Computed values

## CaHf₂Pt₃ (No. 123)
LDA results
calculated band gap: 0.0 eV

## Cd₄SnS₂Se₃ (No. 166), lattice fixed to that of Pb₄SnS₂Se₃
PBEsol results
calculated band gap: 0.0 eV